Computed values

* potassium hexaboride (Pm-3m), Cl_B, 1-in-24 replacement: r²SCAN substitution energy 0.9 eV
* Al6C3N2 (R-3m), Be substituting for Al (next to 1 N), 1 in 24: TM (remark: doubtful: it includes the strain energy of another functional's geometry) substitution energy 0.0 eV
* Sc3ZnN2 (P63/mmc), Co_Zn, 1-in-8 replacement: SevenNet-l3i5 (machine-learned potential) substitution energy 1.7 eV
* ordered Mg0.25Cd0.75S (P3m1), Cu_Mg, 1-in-4 replacement: r²SCAN substitution energy 3.6 eV
* 6R-tantalum(IV) sulfide (R3m), As_Ta (site 2 of 2), 1-in-8 replacement: r2SCAN+D3(BJ) substitution energy 4.4 eV
* WRh3 (P63/mmc), Sn_W, 1-in-6 replacement: PBEsol substitution energy 0.0 eV
* HfZrCTe (P-3m1), Ti substituting for Hf, 1 in 8: HSE06 substitution energy 0.4 eV
* Cr3GeC (Cmcm), Ga substituting for Ge, 1 in 6: r²SCAN (remark: doubtful: the cell isn't fully relaxed) substitution energy -0.2 eV
* ordered RuCl2.5Br0.5 (Amm2), S_Cl (site 1 of 3), 1-in-20 replacement: PET-OMAD-S (machine-learned potential) (remark: doubtful: it includes the strain energy of another functional's geometry) substitution energy 0.6 eV
* MgMo3S4 (P-1), Sb substituting for S (site 3 of 4), 1 in 16: r2SCAN+SOC (remark: doubtful: it includes the strain energy of another functional's geometry) substitution energy 2.7 eV
* KSn2I5 (Fmmm), Al_Sn, 1-in-8 replacement: HSE06 substitution energy 0.7 eV
* GeO2 (Ama2), Se substituting for O (site 2 of 3), 1 in 24: HSE06 substitution energy 2.6 eV
* Ag3Cu2 (I4/mmm), Li_Cu, 1-in-10 replacement: r²SCAN substitution energy -0.4 eV
* Mg3V2O8 (Cmce), Co substituting for V, 1 in 4: PBEsol substitution energy 7.8 eV
* Ta5GaSi2 (Fmmm), Cd_Ga, 1-in-4 replacement: HSE06 (remark: doubtful: it includes the strain energy of another functional's geometry) substitution energy 2.3 eV
* double perovskite NaLa2RuO6, Li_Na, 1-in-4 replacement: SCAN+rVV10 (remark: not the ground state; doubtful: it includes the strain energy of another functional's geometry) substitution energy -0.5 eV
* Ca2PdZn4Si3 (P-4m2), Ni substituting for Zn (site 3 of 3), 1 in 12: r²SCAN substitution energy 0.0 eV
* L12 trinickel aluminide, Cu_Al, 1-in-8 replacement: HSE06 substitution energy 2.4 eV
* AgSnBi (F-43m), Mg_Ag, 1-in-8 replacement: r²SCAN substitution energy -0.5 eV
* C15 NbCo2 (Fd-3m), Mg substituting for Co, 1 in 16: r²SCAN substitution energy 1.1 eV
* ordered WS0.5Se0.5Te (P3m1), P_S, 1-in-4 replacement: LAK (remark: doubtful: it includes the strain energy of another functional's geometry) substitution energy 1.4 eV
* ordered GaP0.25As0.25Sb0.5 (I-4), Te_P, 1-in-4 replacement: PBEsol (remark: doubtful) substitution energy 0.9 eV
* Pt3Al (I4/mcm), Pb substituting for Al, 1 in 8: optB88-vdW (remark: doubtful: it includes the strain energy of another functional's geometry) substitution energy 3.4 eV
* ordered Mg0.5Cd0.25Zn0.25Te (Amm2), Al_Cd, 1-in-4 replacement: r²SCAN (remark: doubtful) substitution energy 1.2 eV